Simulation summary

atomic hydrogen adsorbed on rhodium (111) with oxygen preadsorbed at 9.9 atoms/nm², simulation cell of 1.01 nm² in the surface plane by rev-vdW-DF2 (remark: the search may have missed a lower arrangement of the layer) → shortest bond from adsorbate H to surface Rh 1.81 Å